Computed values

La2ZrScGe2 [Immm]
functional: PET-OMat-S (machine-learned potential)
bulk modulus: 59 GPa